DFT results

Compound	Case	Theory	Remark	C_Q (e²qQ/h) of ¹⁷O [MHz]
amorphous InGaZnO4 (a-InGaZnO4)	O atom (bonded to 2 Ga and 2 Zn; 3.35 Å from the defect) at an O vacancy holding one H (charge -1; as H on metal; the missing O was bonded to 1 In and 3 Zn; nearest metals In at 1.4 Å, Zn at 2.2 Å, Zn at 2.4 Å, Zn at 3.0 Å and In at 3.2 Å)	LAK on r²SCAN geometries	such values missed their lab check; a learned potential made the glass; metals trap two of the electrons, and in HSE06 such forms are almost never as stable as charge +1; includes a lasting rearrangement of the glass; the sign means little, as η is near 1	-4.10